## interface between Ir(111) and GaPO$_{4}$(01$\bar{1}$2)
r²SCAN+rVV10 results
separation between the metal and substrate slabs: 2.09 Å

## HfNBr/In2Se3-oct vdW heterojunction
r²SCAN+rVV10 results
interlayer binding energy: 12.9 meV/Å²
separation between the two sheets: 3.50 Å
interlayer dipole step: -0.115 eV

## junction between Ga$_{0.3125}$Al$_{0.6875}$P and AlP, pseudomorphic on GaP(110)
HSE06 + spin-orbit coupling results
conduction band offset ΔE$_{c}$ (positive if lower in the first layer): -0.186 eV
valence band offset ΔE$_{v}$ (positive if lower in the second layer): 0.185 eV
calculated energy gap of the first layer: 2.19 eV
calculated energy gap of the second layer: 2.19 eV

## film of Al(100) (Fm$\bar{3}$m) on NdN(100) (Fm$\bar{3}$m)
r²SCAN+rVV10 results
minimum interfacial distance: 1.86 Å
dipole potential step across the interface: 1.56 eV